When Zr2NiSn (space group P2_1/m) is calculated with DFT (r2SCAN), the Zr 4d PDOS per atom integrated over occupied states is 3.1, the band center ε_4d − EF of occupied Zr states is -1.82 eV, the Ni 3d PDOS per atom integrated over occupied states is 8.8, the band center ε_3d − EF of occupied Ni states is -2.35 eV, the Sn 5s PDOS per atom integrated over occupied states is 1.4 and the band center ε_5s − EF of occupied Sn states is -7.88 eV.
We ran r2SCAN+rVV10 on ThAsTe (space group P4/nmm) and found that its Th 6d PDOS per atom integrated over occupied states is 2.6, its Th 5f PDOS per atom integrated over occupied states is 0.6, its band center ε_5f − EF of occupied Th states is -2.33 eV, its As 4s PDOS per atom integrated over occupied states is 1.6, its band center ε_4s − EF of occupied As states is -10.85 eV and its As 4p PDOS per atom integrated over occupied states is 3.4.
When La2Ag6In (space group P-3m1) is calculated with DFT (r2SCAN), the In 5s PDOS per atom integrated over occupied states is 1.3, the band center ε_5s − EF of occupied In states is -5.87 eV, the In 5p PDOS per atom integrated over occupied states is 2.6 and the band center ε_5p − EF of occupied In states is -2.20 eV.
We ran r2SCAN+rVV10 on InTeI (space group P2_1/c) and found that its In 5s PDOS per atom integrated over occupied states is 1.1, its normalized first moment of the occupied In 5s projected density of states about the VBM is -5.41 eV, its In 5p PDOS per atom integrated over occupied states is 1.7, its Te 5s PDOS per atom integrated over occupied states is 1.7, its normalized first moment of the occupied Te 5s projected density of states about the VBM is -10.35 eV and its Te 5p PDOS per atom integrated over occupied states is 4.2.
We ran r2SCAN+rVV10 on C16H14N2O3 (space group P-1) and found that its N 2p PDOS per atom integrated over occupied states is 3.5 and its normalized first moment of the occupied N 2p projected density of states about the VBM is -6.04 eV.
We ran DFT (r2SCAN) on Ca8Au2Ga (space group Cm) and found that its Au 5d PDOS per atom integrated over occupied states is 9.8, its band center ε_5d − EF of occupied Au states is -4.91 eV, its Ga 4s PDOS per atom integrated over occupied states is 1.7, its band center ε_4s − EF of occupied Ga states is -5.62 eV, its Ga 4p PDOS per atom integrated over occupied states is 3.7 and its band center ε_4p − EF of occupied Ga states is -1.12 eV.
We ran DFT (r2SCAN) on Ba2CdAmO6 (space group Fm-3m) and found that its Am 5f PDOS per atom integrated over occupied states is 5.8, its normalized first moment of the occupied Am 5f projected density of states about the VBM is -1.77 eV, its O 2p PDOS per atom integrated over occupied states is 4.9 and its normalized first moment of the occupied O 2p projected density of states about the VBM is -2.37 eV.
When K3GdNb2O8 (space group P-3m1) is calculated with DFT (r2SCAN), the Nb 4d PDOS per atom integrated over occupied states is 2.7, the normalized first moment of the occupied Nb 4d projected density of states about the VBM is -2.57 eV, the O 2p PDOS per atom integrated over occupied states is 4.9 and the normalized first moment of the occupied O 2p projected density of states about the VBM is -1.40 eV.
We ran r2SCAN+rVV10 on U3ScSb5 (space group P6_3/mcm) and found that its U 6d PDOS per atom integrated over occupied states is 2.6, its U 5f PDOS per atom integrated over occupied states is 3.0, its band center ε_5f − EF of occupied U states is -0.83 eV, its Sc 3d PDOS per atom integrated over occupied states is 1.9, its band center ε_3d − EF of occupied Sc states is -2.20 eV and its Sb 5s PDOS per atom integrated over occupied states is 1.5.
We ran DFT (r2SCAN) on stillwellite-type BaBAsO5 and found that its Ba 5p PDOS per atom integrated over occupied states is 5.9, its normalized first moment of the occupied Ba 5p projected density of states about the VBM is -10.18 eV, its B 2p PDOS per atom integrated over occupied states is 1.1, its normalized first moment of the occupied B 2p projected density of states about the VBM is -5.93 eV, its As 4s PDOS per atom integrated over occupied states is 0.5 and its normalized first moment of the occupied As 4s projected density of states about the VBM is -8.76 eV.
We ran r2SCAN+rVV10 on Na4Pu3HfTe8 (space group R-3m) and found that its Pu 6d PDOS per atom integrated over occupied states is 2.0, its Pu 5f PDOS per atom integrated over occupied states is 5.5, its band center ε_5f − EF of occupied Pu states is -1.00 eV, its Hf 5d PDOS per atom integrated over occupied states is 2.6, its Te 5s PDOS per atom integrated over occupied states is 1.7 and its band center ε_5s − EF of occupied Te states is -11.47 eV.
We ran DFT (r2SCAN) on Zr4MoNi (space group F-43m) and found that its Zr 4d PDOS per atom integrated over occupied states is 3.0, its band center ε_4d − EF of occupied Zr states is -1.64 eV, its Mo 4d PDOS per atom integrated over occupied states is 5.4, its band center ε_4d − EF of occupied Mo states is -1.58 eV, its Ni 3d PDOS per atom integrated over occupied states is 8.8 and its band center ε_3d − EF of occupied Ni states is -2.58 eV.
We ran r2SCAN+rVV10 on NaTlI2 (space group R-3m) and found that its Tl 6s PDOS per atom integrated over occupied states is 2.0, its normalized first moment of the occupied Tl 6s projected density of states about the VBM is -4.21 eV, its Tl 6p PDOS per atom integrated over occupied states is 0.9, its I 5p PDOS per atom integrated over occupied states is 5.5 and its normalized first moment of the occupied I 5p projected density of states about the VBM is -1.72 eV.
When PdTeI (space group P42/mmc) is calculated with r2SCAN+rVV10, the I 5p PDOS per atom integrated over occupied states is 5.2 and the band center ε_5p − EF of occupied I states is -3.01 eV.
When double perovskite Ba2ErSbO6 is calculated with DFT (r2SCAN), the Ba 5p PDOS per atom integrated over occupied states is 5.9, the normalized first moment of the occupied Ba 5p projected density of states about the VBM is -10.57 eV, the Er 5d PDOS per atom integrated over occupied states is 1.4, the normalized first moment of the occupied Er 5d projected density of states about the VBM is -2.51 eV, the Sb 5s PDOS per atom integrated over occupied states is 0.7 and the normalized first moment of the occupied Sb 5s projected density of states about the VBM is -7.29 eV.
We ran DFT (r2SCAN) on KSb3O5 (space group P21/c) and found that its O 2p PDOS per atom integrated over occupied states is 5.0 and its normalized first moment of the occupied O 2p projected density of states about the VBM is -2.94 eV.
We ran r2SCAN+rVV10 on RbLiTiI6 (space group P312) and found that its Rb 4p PDOS per atom integrated over occupied states is 6.0, its normalized first moment of the occupied Rb 4p projected density of states about the VBM is -10.04 eV, its Ti 3d PDOS per atom integrated over occupied states is 2.6, its normalized first moment of the occupied Ti 3d projected density of states about the VBM is -2.16 eV, its I 5p PDOS per atom integrated over occupied states is 5.4 and its normalized first moment of the occupied I 5p projected density of states about the VBM is -1.42 eV.
When Sc4Ga3Sn (space group Imm2) is calculated with DFT (r2SCAN), the Sn 5s PDOS per atom integrated over occupied states is 1.3, the band center ε_5s − EF of occupied Sn states is -7.90 eV, the Sn 5p PDOS per atom integrated over occupied states is 3.1 and the band center ε_5p − EF of occupied Sn states is -2.73 eV.
We ran DFT (r2SCAN) on Bi3ScCr2O12 (space group C2/c) and found that its Cr 3d PDOS per atom integrated over occupied states is 3.9, its normalized first moment of the occupied Cr 3d projected density of states about the VBM is -4.16 eV, its O 2p PDOS per atom integrated over occupied states is 4.8 and its normalized first moment of the occupied O 2p projected density of states about the VBM is -2.54 eV.
We ran DFT (r2SCAN) on La6Ru3Ag (space group P2_1/m) and found that its La 5d PDOS per atom integrated over occupied states is 2.1, its band center ε_5d − EF of occupied La states is -1.79 eV, its La 4f PDOS per atom integrated over occupied states is 0.2, its band center ε_4f − EF of occupied La states is -1.68 eV, its Ru 4d PDOS per atom integrated over occupied states is 7.4 and its band center ε_4d − EF of occupied Ru states is -1.91 eV.
We ran r2SCAN+U on ZnMnGeO4 (space group Pnma) and found that its Ge 4p PDOS per atom integrated over occupied states is 1.0, its normalized first moment of the occupied Ge 4p projected density of states about the VBM is -5.32 eV, its O 2p PDOS per atom integrated over occupied states is 5.2 and its normalized first moment of the occupied O 2p projected density of states about the VBM is -3.82 eV.
We ran DFT (r2SCAN) on HfTi5Rh6 (space group Immm) and found that its Hf 5d PDOS per atom integrated over occupied states is 3.0, its band center ε_5d − EF of occupied Hf states is -2.64 eV, its Ti 3d PDOS per atom integrated over occupied states is 2.8, its band center ε_3d − EF of occupied Ti states is -2.45 eV, its Rh 4d PDOS per atom integrated over occupied states is 8.3 and its band center ε_4d − EF of occupied Rh states is -3.28 eV.
When CdPb2O2At2 (space group C2/m) is calculated with r2SCAN+rVV10, the O 2p PDOS per atom integrated over occupied states is 5.0, the normalized first moment of the occupied O 2p projected density of states about the VBM is -2.61 eV, the At 6p PDOS per atom integrated over occupied states is 5.4 and the normalized first moment of the occupied At 6p projected density of states about the VBM is -1.69 eV.
When C10H7ClO (space group Pna2_1) is calculated with r2SCAN+rVV10, the C 2p PDOS per atom integrated over occupied states is 2.8, the normalized first moment of the occupied C 2p projected density of states about the VBM is -5.16 eV, the H 1s PDOS per atom integrated over occupied states is 0.7, the normalized first moment of the occupied H 1s projected density of states about the VBM is -6.42 eV, the O 2p PDOS per atom integrated over occupied states is 4.6 and the normalized first moment of the occupied O 2p projected density of states about the VBM is -5.76 eV.
We ran r2SCAN+rVV10 on NaLiCa2Cl6 (space group R3) and found that its Cl 3p PDOS per atom integrated over occupied states is 5.8 and its normalized first moment of the occupied Cl 3p projected density of states about the VBM is -1.00 eV.
When Sc2Ti4Sn3N3 (space group C2/c) is calculated with DFT (r2SCAN), the Sn 5p PDOS per atom integrated over occupied states is 2.9, the band center ε_5p − EF of occupied Sn states is -3.61 eV, the N 2p PDOS per atom integrated over occupied states is 4.2 and the band center ε_2p − EF of occupied N states is -5.29 eV.
When LiPuVF6 (space group P-31c) is calculated with r2SCAN+U, the Pu 6d PDOS per atom integrated over occupied states is 0.9, the normalized first moment of the occupied Pu 6d projected density of states about the VBM is -6.96 eV, the Pu 5f PDOS per atom integrated over occupied states is 5.2, the normalized first moment of the occupied Pu 5f projected density of states about the VBM is -1.38 eV, the V 3d PDOS per atom integrated over occupied states is 3.4 and the normalized first moment of the occupied V 3d projected density of states about the VBM is -0.83 eV.
When Sc(OH)2Cl (space group P2_1/m) is calculated with r2SCAN+rVV10, the Sc 3d PDOS per atom integrated over occupied states is 1.1, the normalized first moment of the occupied Sc 3d projected density of states about the VBM is -3.01 eV, the O 2p PDOS per atom integrated over occupied states is 5.0, the normalized first moment of the occupied O 2p projected density of states about the VBM is -3.40 eV, the H 1s PDOS per atom integrated over occupied states is 0.3 and the normalized first moment of the occupied H 1s projected density of states about the VBM is -5.99 eV.
When Ca2Ir4GeAs3 (space group P-4m2) is calculated with DFT (r2SCAN), the As 4s PDOS per atom integrated over occupied states is 1.6, the band center ε_4s − EF of occupied As states is -12.56 eV, the As 4p PDOS per atom integrated over occupied states is 3.6 and the band center ε_4p − EF of occupied As states is -5.07 eV.
When Y2Ru5InSi2 (space group P4/mbm) is calculated with DFT (r2SCAN), the Y 4d PDOS per atom integrated over occupied states is 2.0, the band center ε_4d − EF of occupied Y states is -2.32 eV, the Ru 4d PDOS per atom integrated over occupied states is 7.5, the band center ε_4d − EF of occupied Ru states is -1.99 eV, the In 5s PDOS per atom integrated over occupied states is 1.0 and the band center ε_5s − EF of occupied In states is -6.04 eV.
We ran DFT (r2SCAN) on Ca6MgCu2 (space group Immm) and found that its Cu 3d PDOS per atom integrated over occupied states is 9.9 and its band center ε_3d − EF of occupied Cu states is -2.93 eV.
We ran DFT (r2SCAN) on Cu6OF11 (space group P1) and found that its Cu 3d PDOS per atom integrated over occupied states is 9.1, its normalized first moment of the occupied Cu 3d projected density of states about the VBM is -2.34 eV, its O 2p PDOS per atom integrated over occupied states is 5.0, its normalized first moment of the occupied O 2p projected density of states about the VBM is -2.68 eV, its F 2p PDOS per atom integrated over occupied states is 5.7 and its normalized first moment of the occupied F 2p projected density of states about the VBM is -4.52 eV.